Simulation summary

We ran GW (G0W0 from PBE) on orthorhombic GeTiO4 (Cmmm, no. 65) and found that its calculated minimum direct band gap is 2.855 eV.